Calculated properties

With DFT (LDA), we obtain for NbCu7 (space group Fm-3m) a net spin moment of 0.11 μB/atom.

Calculations on BiTl2FeO6 (space group R3, no. 146) with DFT (r2SCAN) (remark: not the ground state) yield a net spin moment of 0.50 μB/atom.

Calculations on Ba2CoZnO2S2 (space group P3m1, no. 156) (+1.2% biaxial strain in the (0001) plane) with hybrid DFT (HSE06) yield a net spin moment of 0.38 μB/atom.

With TM, we obtain for CrTe3Se8 (space group P-3m1, no. 164) a net spin moment of 0.17 μB/atom.

With DFT (PBEsol), we obtain for NiPtAgCuTi4 (space group Pmm2, no. 25) a net spin moment of 0.05 μB/atom.

Calculations on MnGa2S2Se2 (space group P1, no. 1) with DFT (PBEsol) yield a net spin moment of 0.71 μB/atom.

With HSE12s, we obtain for Fe2Co (space group P-3m1, no. 164) (+1.2% biaxial strain in the (0001) plane) a net spin moment of 2.63 μB/atom.

With DFT (r2SCAN), we obtain for NbMoIr2Co4 (space group Cmmm, no. 65) a net spin moment of 0.30 μB/atom.

Calculations on ScIrCoGe (space group F-43m, no. 216) (at 15 GPa) with LAK (remark: doubtful: a reported test of magnetic order or of stability may not show what is said of it) yield a net spin moment of 0.25 μB/atom.

Calculations on TiVHf2S8 (space group P-3m1) with r2SCAN+D3(BJ) yield a net spin moment of 0.08 μB/atom.

With DFT (PBEsol), we obtain for V5Te4 (space group I4/m, no. 87) (+1.5% shear strain between [001] and [110]) a net spin moment of 0.05 μB/atom.

Calculations on CuSnO2 (space group C2/m) (-3% biaxial strain in the (010) plane) with r2SCAN+D3(BJ) yield a net spin moment of 0.00 μB/atom.

Calculations on LiCoFeO3 (space group C2) with r2SCAN-L yield a net spin moment of 0.17 μB/atom.

With DFT (PBEsol), we obtain for Na2Li2IrO4 (space group C2/m) a net spin moment of 0.11 μB/atom.

With DFT (PBEsol), we obtain for Mn2Co3NiAu2N (space group Fmm2, no. 42) (-2.25% biaxial strain in the (001) plane) a net spin moment of 1.08 μB/atom.

With DFT (r2SCAN), we obtain for Ce2CN2O2 (space group P-3m1, no. 164) (on the lattice of Yb2CN2O2) a net spin moment of 0.29 μB/atom.